Ba3B2Sn3O12 in P-62m by LDA (remark: doubtful) → directionally averaged hole effective mass (harmonic mean) 2.323 m0